First-principles data

We ran r2SCAN on a FePdSi2(001) slab in #4 (18.7 Å film) (remark: doubtful) and found that its work function Φ is 4.6 eV.